| crystal | symmetry | theory | result |
|---|---|---|---|
| Ta5Ru6Rh | Immm | DFT-r2SCAN | Ta 5d partial density of states at the Fermi level per eV per Ta atom 0.38; Ru 4d partial density of states at the Fermi level per eV per Ru atom 0.43; Rh 4d partial density of states at the Fermi level per eV per Rh atom 0.74 |
| Co4PdAl5 | P4/mmm | DFT-r2SCAN | n(Co 3d) per atom summed over filled states 8.1; barycentre of the filled part of the Co 3d band referenced to the Fermi energy -2.02 eV; n(Pd 4d) per atom summed over filled states 9.3; barycentre of the filled part of the Pd 4d band referenced to the Fermi energy -4.35 eV; n(Al 3p) per atom summed over filled states 2.3; barycentre of the filled part of the Al 3p band referenced to the Fermi energy -4.41 eV |